First-principles data

tetragonal BaScSi (P4/nmm, #129) (no spin) was studied in PBE, where its E_form equals -0.49 eV per atom.

CoSbSe (P21/c) was studied in r2SCAN+rVV10, where its E_form equals -0.32 eV per atom.

Within r2SCAN+U, cubic Ba₂MnO₆Pb (Fm3̄m, #225) is found to have an E_form of -2.20 eV per atom.

trigonal Hf₂O (P3̄m1, #164) was studied in r2SCAN, where its E_form equals -1.88 eV per atom.

RbLiSc2O4 (R-3m) was studied in r2SCAN, where its E_form equals -3.05 eV per atom.

Within r2SCAN, orthorhombic DyGe₂Pt (Immm, #71) is found to have an E_form of -0.94 eV per atom.

Within r2SCAN+rVV10, orthorhombic CdKLuTe₃ (Cmcm, #63) is found to have an E_form of -1.19 eV per atom.

PbTi2SnO6 (R-3) was studied in r2SCAN+rVV10, where its E_form equals -2.57 eV per atom.

Within r2SCAN+rVV10, rhombohedral AuLaO₂ (R3̄m, #166) is found to have an E_form of -2.37 eV per atom.

Within r2SCAN, KCuZrS3 (Cmcm) is found to have an E_form of -1.49 eV per atom.

cubic IrLuPo (F4̄3m, #216) was studied in r2SCAN+rVV10, where its E_form equals -0.76 eV per atom.

Within r2SCAN+rVV10, rhombohedral GaLa₂Rh₃ (R3̄m, #166) is found to have an E_form of -0.87 eV per atom.

rhombohedral BeI₁₂Zr₆ (R3̄, #148) was studied in r2SCAN+rVV10, where its E_form equals -1.05 eV per atom.

ZnGaON (Pmc21) was studied in r2SCAN+rVV10, where its E_form equals -1.12 eV per atom.

Within r2SCAN+rVV10, tetragonal HNTh (P4₂/mmc, #131) is found to have an E_form of -1.44 eV per atom.

Within r2SCAN, orthorhombic Al₃GaO₆ (Pna2₁, #33) is found to have an E_form of -2.99 eV per atom.